With rSCAN, we obtain for CsLiCdSe2 (space group I-4m2) a calculated Eg (direct) of 2.169 eV.